Simulation summary

crystal & symmetry & case & method & result \\
\hline
orthorhombic WPd$_{2}$ & Immm, orthorhombic & +3% biaxial strain in the (001) plane, other dimensions held & HSEsol & electronic density of states near the Fermi level (within about 0.2 eV) 0.430 states/eV per atom; average electron speed at the Fermi level 6.603 10⁵ m/s; strain energy E$_{s}$ 50.58 meV per atom; average in-plane stress (tensile positive) 17.32 GPa \\
La2Au2SbP & P3m1 & - & TM & electronic density of states near the Fermi level (within about 0.2 eV) 0.423 states/eV per atom \\